Computed values

We ran GGA-PBEsol on PdCuSc$_{2}$ in Fm$\bar{3}$m (fixed Sc$_{2}$PtPd cell) and found that its near-Fermi-level density of states (DOS, window half-width ≈ 0.2 eV) is 0.739 states/eV per atom, its average Fermi velocity is 4.879 10⁵ m/s, its orientationally averaged unscreened plasma frequency is 5.574 eV and its directionally averaged resistivity–mean free path product is 8.612 10⁻¹⁶ Ω m².
When ordered Cd$_{0.2}$Zn$_{0.8}$Se$_{0.4}$Te$_{0.6}$ in R3m is calculated with GGA-PBEsol, the lowest zone-centre optic mode frequency (negative when imaginary) is 26.92 cm-1.